Calculated properties

r2SCAN+rVV10 predicts that In4SnGeSe8 (R3m) has an elastic constant (C44) of 1.8 GPa.
r2SCAN+U predicts that Y2CoFeO6 (C2/m) has a mean Bader charge (Y) of 2.24 e, a mean Bader charge (Co) of 1.53 e, a mean Bader charge (Fe) of 1.91 e and a mean Bader charge (O) of -1.32 e.
r2SCAN+rVV10 gives Li4Ba2TlBi3 (P-4m2) a field gradient Vzz (Ba) of 5.92 ×10²¹ V/m², a field gradient's asymmetry (Ba) of 0.18, a quadrupole coupling size (Ba) of 33.8 MHz and a highest NQR line (Ba) of 17.0 MHz.
r2SCAN+rVV10 with HSE06 band edges gives the SnSb2Te4/Bi2Se3 vdW heterojunction (remark: unreliable, as it has next to no gap) an electron barrier from the lower sheet into the upper of 0.389 eV.
r2SCAN predicts that the 193Ir Mössbauer parameters of IrPtGe6S2 (P-1) has a quadrupole splitting (Ir) of 2.77 mm/s, a field gradient Vzz (Ir) of 17.7 ×10²¹ V/m² and a field gradient's asymmetry (Ir) of 0.32.
r2SCAN predicts that the 193Ir Mössbauer spectrum of TiNi4Ir (C2/m) has a quadrupole splitting (Ir) of 1.65 mm/s, a field gradient Vzz (Ir) of 10.4 ×10²¹ V/m² and a field gradient's asymmetry (Ir) of 0.41.
r2SCAN predicts that CaPt2In5 (Immm) has a field gradient Vzz (Pt) of 7.94 ×10²¹ V/m² and a field gradient's asymmetry (Pt) of 0.07.
r2SCAN gives ScZr2Zn (P4mm) an electrons outside the atoms per formula unit of 0.12.
r2SCAN predicts that the 197Au Mössbauer parameters of Mg8PtAu2 (C2/m) has a quadrupole splitting (Au) of 1.05 mm/s, a field gradient Vzz (Au) of 8.97 ×10²¹ V/m² and a field gradient's asymmetry (Au) of 0.83.
r2SCAN gives the 193Ir Mössbauer spectrum of WCrRhIr (Pmmm) a quadrupole splitting (Ir) of -0.55 mm/s, a field gradient Vzz (Ir) of -3.51 ×10²¹ V/m² and a field gradient's asymmetry (Ir) of 0.30.
r2SCAN with HSE06 band edges predicts that the point defect Mo_V in Mg3V2O8 (magnesium orthovanadate) (R-3m) (under the most favorable growth conditions for the defect) (remark: further charges may be stable) has a formation energy with Fermi level in mid gap of -0.21 eV.
r2SCAN predicts that Ni2Pd13 (P-1) has a mean Bader basin volume (Ni) of 11.2 Å³ and a mean Bader basin volume (Pd) of 15.0 Å³.
r2SCAN predicts that SrY (P4/nmm) has a resistivity times mean free path along worst axis of 70.6 ×10⁻¹⁶ Ω m² and a spin polarisation of current of -37 %.
HSE06 gives Tl3NdBi2S6 (C2/m) (remark: 4f levels left out) a calculated band gap with spin-orbit coupling of 1.22 eV and a calculated least direct gap with spin-orbit coupling of 1.56 eV.
r2SCAN gives La5Ni2Al (I4/mcm) a spin polarisation at Fermi level of -17 %.
r2SCAN with HSE06's shift gives amorphous In10Te57Se33 a calculated Tauc gap of 0.865 eV and a refractive index at 1550 nm of 3.727.
r2SCAN+SOC gives holes in Mg2Rh5AlB2 (P4/mbm) (remark: The undoped crystal's own electrons and holes change the coefficient by 10 μV/K or more up to 10²¹ per cm³ at 300 K, up to 10²¹ at 600 K and up to 10²¹ at 900 K, and the second set's often at heavier doping and lower temperature too. Those values hang on the overlap, and on giving electrons and holes the same relaxation time. r2SCAN can close a real gap) a Seebeck coefficient at 300 K (doping 1e+18 per cm³) of 8 μV/K, a Seebeck coefficient at 300 K (doping 1e+19 per cm³) of 8 μV/K and a Seebeck coefficient at 300 K (doping 1e+20 per cm³) of 8 μV/K.
r2SCAN+rVV10 with HSE06 band edges predicts that Bi4Ge3O12(100) (I-43d)/Li2ZrF6(10-10) (P-31m) (remark: this method missed its lab check) has a conduction offset (film less substrate) of -1.69 eV.
r2SCAN shifted to the HSE06 gap gives Ca2(O2)F5 (Cmmm) a direct absorption at 589 nm of 19 per μm and an efficiency of an ideal solar cell 0.5 μm thick by direct absorption of 22.3 %.
r2SCAN gives MoNiPt (Imm2) a field gradient Vzz (Pt) of -5.83 ×10²¹ V/m² and a field gradient's asymmetry (Pt) of 0.33.
r2SCAN+SOC predicts that Y2ScVO6 (R3) has a magnetic anisotropy constant of -0.15 MJ/m³ and a magnetic anisotropy energy of -0.11 meV per magnetic atom.
r2SCAN+rVV10 with HSE06 band edges gives F-43m InSb(110) on P4/nmm Bi2OS2(001) a valence offset (film less substrate) of 0.72 eV and a conduction offset (film less substrate) of 0.12 eV.
r2SCAN gives a neutral Pd vacancy in AgPdF6 (P-1) (Pd-rich) (remark: ends as Ag on Pd's site beside a vacancy of Ag) a change of net moment of 0.0 μB.
r2SCAN predicts that Co2WGa (P4/mmm) (remark: The state that began with all its spins parallel has lost its moments, and lies 71 meV per spin above this order in r2SCAN, which is far less than parallel spins do in the model. So its spins don't follow the model, and none of these values can be relied on) has a fastest magnon speed of 110 km/s.